rev-vdW-DF2 run on the reaction MoO(OH)Cl* → MoOCl* + OH* on Mo/N-terminated β-Mo2N(001) (remark: this method missed its lab check) finished: activation barrier from the adsorbed reactant = 0.57 eV
ωB97M-V/SMD//B3LYP-D4 run on the intermediate in the aqueous cleavage of the Si-O bond of Si(CH2CH2CF3)(OH)2-OSiH3 (a cluster model of a low-k film or a silane's monolayer) by F⁻, 3 further explicit waters, etchant at 1 mol/L, associative path; at this point: adduct finished: Si-O Wiberg bond order (bond to the leaving group) = 0.51, intrinsic atomic orbital charge on the central Si = 1.82 e, intrinsic atomic orbital charge on the leaving O = -1.02 e, Si-F Wiberg bond order (new bond) = 0.45
HSE06-D3(BJ) on r2SCAN+rVV10 geometries run on antiparallel bilayer of SnS2 on ZrS2 midway between AbC AcB and AbC BaC stacking, bottom-up stacking notation, uppercase anions, strained into a commensurate 1×1 cell (remark: not checked against measurements) finished: electrostatic potential step (vacuum above minus below) = 9.5 mV
DFT-r2SCAN run on theta-TaN (P-6m2), Cl substituting for N (remark: not checked against measurements) finished: lowest principal value of the elastic dipole (positive if it expands the crystal) = 18.4 eV, middle principal value of the elastic dipole (positive if it expands the crystal) = 18.4 eV, highest principal value of the elastic dipole (positive if it expands the crystal) = 21.7 eV
HSE06 (partly with r2SCAN force constants) + T-matrix and Boltzmann transport run on α-Al2O3, C substituting for O, -1 charge state with 1 unpaired spin, without phonon-carrier scattering, isotropic average (remark: the same calculation in r2SCAN missed its lab check on dopants that give free carriers; the defect's scattering is probably a little low; leaves out scattering by the defect's spin or reorientation) finished: threshold defect concentration (lowering the lattice thermal conductivity at 300 K by 10%) = 1.6e+20 cm⁻³
CCSD(T)//ωB97X-D3(BJ) run on gas-phase dissociative ionization e⁻ + MoMeF → MoF + CH3⁺ + 2 e⁻ (remark: not checked against measurements) finished: thermochemical threshold energy at 0 K = 12.23 eV
LAK on r2SCAN geometries run on a-InGaZnO4 at a low density of 5.24 g/cm³, Zn atom (bonded to 4 O; 3.97 Å from the defect) at an O vacancy (charge 0; the missing O was bonded to 2 Ga and 1 Zn; nearest metals Ga at 1.5 Å, Ga at 1.6 Å, Zn at 1.9 Å, Zn at 3.1 Å and Ga at 3.7 Å) (remark: such values missed their lab check; a learned potential made the glass) finished: quadrupole coupling C_Q of ⁶⁷Zn = 16.0 MHz
transition-state theory on r2SCAN+rVV10 run on a-Si3N4 with 4.3 NH2/nm² and 4.3 NH/nm², reaction [C2F3O2]* + HfCl4 → Cl* + [C2F3O2]HfCl3 at a full inhibitor layer of CF3COOH (bound by CF3COOH + NH2* → C2O2F3* + NH3; 3.4 per nm²), 1.16 nm² supercell, gas pressure 10 Pa (remark: not checked against measurements; its edge-sharing tetrahedra may be unusually reactive; one patch of a glass that a learned potential made; the slab has a lower form; with estimated vibrations) finished: log10 of the prefactor of the reaction from the adsorbed state in s⁻¹ (250 °C) = 13.1, log10 of the rate constant of the reaction from the adsorbed state in s⁻¹ (250 °C) = -7.0
ωB97M-V/SMD//B3LYP-D4 run on acid hydrolysis of the Si–N bond in SiH2(NH2)-NHSiH3 (a cluster model of H-rich nitride or polysilazane) by H3O⁺ in aqueous solution, 1 M etchant, 3 more waters treated explicitly, associative channel (remark: this method missed its lab check; probably overstates the barrier, as another protonated group would leave first; rough, as its top isn't a saddle; ωB97M-V's Si-N barriers are far below those from measured etch rates) finished: Gibbs energy barrier at 25 °C (largest rise from the reactants or any minimum reached first) = 23.2 kJ/mol, log10 of the Eyring rate per bond in s⁻¹ (25 °C, 1 mol/L of etchant) = 8.7
r2SCAN+rVV10 run on H-covered 4H-SiC(000-1) with bilayer steps, apart from the reacting sites, reaction Si2H6(g) → SiH3* + SiH3* (dissociative adsorption) at two neighbouring atoms of a step's edge (bare Si and bare Si), A = 2.62 nm² per surface cell (remark: not checked against measurements; a structure isn't fully relaxed; its electronic state is in doubt) finished: reaction energy (from the separated reactants to the product) = -2.66 eV
DFT-r2SCAN run on Lu-doped rocksalt Al0.83Sc0.17N with 2.08% of the cation sites substituted, stress-free, Al39Sc8LuN48 SQS supercell, one configuration (remark: the same calculation in r2SCAN+rVV10 missed its lab check) finished: energy relative to the wurtzite phase = 256.7 meV per formula unit
a mean-field microkinetic model on r2SCAN+rVV10//rev-vdW-DF2 (worse than guessing on published processes) run on thermal ALD of CuAl2 on Al-terminated θ-CuAl2(001) from Cu(P(CH3)3)Cp, then AlH(CH3)2, doses: 10 Pa for 2 s then 100 Pa for 10 s, with 5 s purges (remark: this model missed its lab check; the precursor already loosens a ligand as it lands; the model has no sink for the precursor's carbon, so any that stays limits growth; saturation is unsure, as dense layers rebuild the surface; the cycles deposit an excess of the co-reactant's metal, with solid C favoured; the co-reactant alone keeps depositing its own metal) finished: net Al growth per cycle (300 °C) = 2e+06 atoms/nm², net Cu growth per cycle (300 °C) = 0.00 atoms/nm²